* O interstitial near the amorphous HfO2/amorphous SiO2 interface, interface 1, 1.3 Å into a-HfO2, charge +1: bonded to 3 Hf, charge -2: bonded to 1 Hf + 1 Si: r²SCAN (remark: one site in one model; shallow levels aren't counted; includes a wider rearrangement of the stack; the defect moves or rebonds away from this site; its depth differs with its charge) equilibrium trap charge state with E_F at E_v of a-HfO2 0.00 e, equilibrium defect charge in the n-type limit, E_F = E_C of amorphous HfO2 -2 e